We ran RPBE on an adsorbed Zn 3-mer on O-modified Mo(110) (2×1 adlayer, θ = 1/2, threefold-coordinated sites) (lowest form found, unreacted with the surface) (remark: the same calculation in r2SCAN+rVV10 missed its lab check) and found that its per-atom dissociation energy of the supported cluster into isolated adatoms is 0.17 eV, its energy required to detach a single atom from the cluster onto the bare surface as an isolated adatom is 0.29 eV, its formation energy per atom with respect to bulk metal is 0.22 eV and its binding energy per atom relative to free atoms (positive = bound) is 0.52 eV.
We ran DFT (PBEsol) on a 3-atom Ir cluster on Si(111), with one H on each top Si atom (lowest form found, including any reaction with the surface) (remark: the same calculation in r2SCAN+rVV10 missed its lab check; it reacts with the surface, and a lower structure may well be missing) and found that its per-atom dissociation energy of the supported cluster into isolated adatoms is 0.97 eV.
We ran DFT (PBEsol) on Nb_2 cluster on the clean Ti-terminated TiN(111) surface (lowest form found, unreacted with the surface) (remark: the same calculation in r2SCAN+rVV10 missed its lab check; includes a change of the slab's own moment; the program warned about an electronic state; the slab's magnetism may be an artefact) and found that its per-atom dissociation energy of the supported cluster into isolated adatoms is 0.80 eV, its energy required to detach a single atom from the cluster onto the bare surface as an isolated adatom is 1.59 eV, its formation energy per atom with respect to bulk metal is 1.00 eV and its binding energy per atom relative to free atoms (positive = bound) is 6.71 eV.
When a cluster of 6 Ru atoms on α-cristobalite SiO2(101) with 4.9 surface Cl per nm² (lowest form found, unreacted with the surface) is calculated with HSE06+D3(BJ)//r²SCAN+rVV10 (remark: the same calculation in r2SCAN+rVV10 missed its lab check; may include a change of the surface itself; rests on an intact structure that is metastable against reacting with the surface), the per-atom dissociation energy of the supported cluster into isolated adatoms is 2.18 eV, the binding energy per atom relative to free atoms (positive = bound) is 2.96 eV and the energy cost of dividing into two surface-bound clusters with 4 and 2 atoms is 5.08 eV.
When the Bi_5 cluster supported on bare rutile TiO2(110) (lowest form found, unreacted with the surface) is calculated with rev-vdW-DF2 (remark: the same calculation in r2SCAN+rVV10 missed its lab check; depends on the slab's thickness), the per-atom dissociation energy of the supported cluster into isolated adatoms is 1.42 eV, the energy required to detach a single atom from the cluster onto the bare surface as an isolated adatom is 1.70 eV, the binding energy per atom relative to free atoms (positive = bound) is 2.53 eV and the energy cost of dividing into two surface-bound clusters with 3 and 2 atoms is 1.66 eV.
When a 2-atom Mg nanocluster on a single-layer 1T-SnS2 nanosheet (lowest form found, including any reaction with the surface) is calculated with rev-vdW-DF2 (remark: the same calculation in r2SCAN+rVV10 missed its lab check; it reacts with the surface, and a lower structure may well be missing), the per-atom dissociation energy of the supported cluster into isolated adatoms is 0.13 eV, the formation energy per atom with respect to bulk metal is -0.98 eV and the binding energy per atom relative to free atoms (positive = bound) is 2.35 eV.
We ran rev-vdW-DF2 on Pt_3 on bare Ge(100)-p(2×2) with tilted (buckled) dimers (lowest form found, including any reaction with the surface) (remark: the same calculation in r2SCAN+rVV10 missed its lab check; an atom lies within the surface; it reacts with the surface, and a lower structure may well be missing) and found that its per-atom dissociation energy of the supported cluster into isolated adatoms is -0.02 eV.
We ran r²SCAN+rVV10 on Bi2 cluster on Ir(111) (lowest form found, unreacted with the surface) (remark: this method missed its lab check) and found that its per-atom dissociation energy of the supported cluster into isolated adatoms is -0.05 eV, its energy required to detach a single atom from the cluster onto the bare surface as an isolated adatom is -0.09 eV and its binding energy per atom relative to free atoms (positive = bound) is 4.34 eV.
When Pt3 cluster adsorbed on clean TiC(100) (lowest form found, unreacted with the surface) is calculated with RPBE (remark: the same calculation in r2SCAN+rVV10 missed its lab check), the per-atom dissociation energy of the supported cluster into isolated adatoms is 0.37 eV, the energy required to detach a single atom from the cluster onto the bare surface as an isolated adatom is 0.68 eV, the formation energy per atom with respect to bulk metal is 0.53 eV and the binding energy per atom relative to free atoms (positive = bound) is 4.30 eV.
We ran DFT (PBEsol) on Mg_6 cluster on monolayer MoSe2 (lowest form found, unreacted with the surface) (remark: the same calculation in r2SCAN+rVV10 missed its lab check; a larger cell may hold a lower, longer shape; rests on an intact structure that is metastable against reacting with the surface) and found that its per-atom dissociation energy of the supported cluster into isolated adatoms is 0.45 eV, its energy required to detach a single atom from the cluster onto the bare surface as an isolated adatom is 0.49 eV, its formation energy per atom with respect to bulk metal is 0.83 eV, its binding energy per atom relative to free atoms (positive = bound) is 0.89 eV, its energy cost of dividing into two surface-bound clusters with 4 and 2 atoms is 0.82 eV and its energy cost of dividing into two surface-bound clusters with 3 and 3 atoms is 0.62 eV.
We ran r²SCAN+rVV10 on a 4-atom Zn cluster on bare wurtzite ZnO(10-10) (lowest form found, unreacted with the surface) (remark: this method missed its lab check) and found that its per-atom dissociation energy of the supported cluster into isolated adatoms is 0.07 eV, its energy required to detach a single atom from the cluster onto the bare surface as an isolated adatom is 0.42 eV, its formation energy per atom with respect to bulk metal is 0.53 eV, its binding energy per atom relative to free atoms (positive = bound) is 1.16 eV and its energy cost of dividing into two surface-bound clusters with 2 and 2 atoms is 0.54 eV.
When a 6-atom Bi cluster on Pt(111) (lowest form found, unreacted with the surface) is calculated with RPBE (remark: the same calculation in r2SCAN+rVV10 missed its lab check; a larger cell may hold a lower, longer shape), the per-atom dissociation energy of the supported cluster into isolated adatoms is -0.58 eV, the energy required to detach a single atom from the cluster onto the bare surface as an isolated adatom is -1.15 eV, the binding energy per atom relative to free atoms (positive = bound) is 3.26 eV, the energy cost of dividing into two surface-bound clusters with 4 and 2 atoms is -1.63 eV and the energy cost of dividing into two surface-bound clusters with 3 and 3 atoms is -1.48 eV.